DFT results

## gas-phase dissociative electron attachment e⁻ + SiMe3(nBu) → SiMe3 + nBu⁻
r2SCAN-D4//ωB97X-D3(BJ) results
remark: not checked against measurements
reaction threshold energy from thermochemistry at 0 K: 3.64 eV

## gas-phase dissociative ionization e⁻ + Se(NH2)(OiPr) → Se(OiPr)⁺ + NH2 + 2 e⁻
CCSD(T)//ωB97X-D3(BJ) results
remark: not checked against measurements
reaction threshold energy from thermochemistry at 0 K: 10.99 eV

## gas-phase EI fragmentation GeF2Cl + e⁻ → [GeF2]⁺ + Cl + 2e⁻
PBE0-D3(BJ)//ωB97X-D3(BJ) results
remark: not checked against measurements
reaction threshold energy from thermochemistry at 0 K: 13.16 eV

## gas-phase dissociative electron attachment e⁻ + AlCl2(NMe2) → AlCl(NMe2)⁻ + Cl
PBE0-D3(BJ)//ωB97X-D3(BJ) results
remark: not checked against measurements
reaction threshold energy from thermochemistry at 0 K: 3.31 eV

## gas-phase dissociative ionization e⁻ + AlH(NMe3) → AlH + NMe3⁺ + 2 e⁻
ωB97M-V//ωB97X-D3(BJ) results
remark: not checked against measurements
reaction threshold energy from thermochemistry at 0 K: 8.40 eV

## gas-phase dissociative ionization e⁻ + BMe2I → BMe2⁺ + I + 2 e⁻
ωB97M-V//ωB97X-D3(BJ) results
remark: not checked against measurements
reaction threshold energy from thermochemistry at 0 K: 9.55 eV

## the gas-phase dissociative ionization e⁻ + MgMeCl → MgCl⁺ + CH3 + 2 e⁻
B2GP-PLYP-D3(BJ)//ωB97X-D3(BJ) results
remark: not checked against measurements
reaction threshold energy from thermochemistry at 0 K: 10.39 eV

## gas-phase dissociative ionization e⁻ + tBuCOOH → (CH3)3CCO⁺ + OH + 2 e⁻, parent molecule: pivalic acid
PBE0-D3(BJ)//ωB97X-D3(BJ) results
reaction threshold energy from thermochemistry at 0 K: 11.05 eV

## gas-phase dissociative electron attachment e⁻ + MeCHO → HCO + CH3⁻, parent molecule: acetaldehyde
ωB97M-V//ωB97X-D3(BJ) results
remark: not checked against measurements
reaction threshold energy from thermochemistry at 0 K: 3.54 eV

## gas-phase dissociative ionization e⁻ + LaCl3(SMe2) → LaCl3⁺ + Me2S + 2 e⁻
r2SCAN-D4//ωB97X-D3(BJ) results
remark: not checked against measurements
reaction threshold energy from thermochemistry at 0 K: 10.94 eV

## reaction BBrI2(g) + e⁻ → BI2⁺(g) + Br⁻(g) + e⁻
r2SCAN-D4//ωB97X-D3(BJ) results
remark: not checked against measurements
reaction threshold energy from thermochemistry at 0 K: 7.63 eV

## dissociative electron ionisation of an isolated NbO(OH) molecule giving neutral Nb(OH), O⁺ and 2 outgoing electrons
CCSD(T)//ωB97X-D3(BJ) results
remark: not checked against measurements; a large triples correction
reaction threshold energy from thermochemistry at 0 K: 21.13 eV

## gas-phase dissociative ionization e⁻ + MgH(OiPr) → Mg(OiPr)⁺ (rearranged) + H + 2 e⁻
CCSD(T)//ωB97X-D3(BJ) results
remark: not checked against measurements
reaction threshold energy from thermochemistry at 0 K: 10.08 eV

## reaction AlH(NH3)(g) + e⁻ → Al(NH3)⁺(g) + H⁻(g) + e⁻
ωB97M-V//ωB97X-D3(BJ) results
remark: not checked against measurements
reaction threshold energy from thermochemistry at 0 K: 7.09 eV

## electron-attachment-induced fragmentation of vapor-phase SnOF2 into SnOF⁻ and neutral F
PBE0-D3(BJ)//ωB97X-D3(BJ) results
remark: not checked against measurements
reaction threshold energy from thermochemistry at 0 K: 0.62 eV

## S⁻ production by DEA to gas-phase WS3 with WS2 as the neutral fragment
PBE0-D3(BJ)//ωB97X-D3(BJ) results
remark: not checked against measurements; a ground state's spin is unsure
reaction threshold energy from thermochemistry at 0 K: 2.66 eV

## I⁻ production by DEA to gas-phase SiCl2BrI with SiCl2Br as the neutral fragment
CCSD(T)//ωB97X-D3(BJ) results
remark: not checked against measurements
reaction threshold energy from thermochemistry at 0 K: 0.07 eV

## gas-phase dissociative ionization e⁻ + AlCpCl → AlCp + Cl⁺ + 2 e⁻
r2SCAN-D4//ωB97X-D3(BJ) results
remark: not checked against measurements
reaction threshold energy from thermochemistry at 0 K: 16.10 eV

## gas-phase dissociative ionization e⁻ + AlMe(dmae) → AlMe⁺ + dmae + 2 e⁻, dmae: 2-dimethylaminoethoxo
r2SCAN-D4//ωB97X-D3(BJ) results
remark: not checked against measurements
reaction threshold energy from thermochemistry at 0 K: 11.57 eV

## dissociative electron attachment to gas-phase GaBr3(THF) yielding GaBr3⁻ and tetrahydrofuran, thf: tetrahydrofuran
r2SCAN-D4//ωB97X-D3(BJ) results
remark: not checked against measurements
reaction threshold energy from thermochemistry at 0 K: -1.00 eV

## the gas-phase dissociative electron attachment e⁻ + WCp → W + Cp⁻
CCSD(T)//ωB97X-D3(BJ) results
remark: not checked against measurements; some of this molecule's thresholds have a large triples correction; a ground state's spin is unsure; a structure keeps a stray imaginary mode
reaction threshold energy from thermochemistry at 0 K: 1.62 eV

## NH2⁻ formation via the gas-phase ion-pair process Sb(NH2) + e → NH2⁻ + Sb⁺ + e
B2GP-PLYP-D3(BJ)//ωB97X-D3(BJ) results
remark: not checked against measurements; a ground state's spin is unsure; an atom's spin-orbit lowering may be too small
reaction threshold energy from thermochemistry at 0 K: 10.29 eV

## gas-phase dissociative ionization e⁻ + 1-C4H8 → CH3CHCHCH2 + H⁺ + 2 e⁻, parent molecule: 1-butene
PBE0-D3(BJ)//ωB97X-D3(BJ) results
reaction threshold energy from thermochemistry at 0 K: 16.98 eV

## the gas-phase dissociative electron attachment e⁻ + SiMe2(NC4H8) → SiMe2⁻ + NC4H8, ligand: pyrrolidino
ωB97M-V//ωB97X-D3(BJ) results
remark: not checked against measurements
reaction threshold energy from thermochemistry at 0 K: 2.42 eV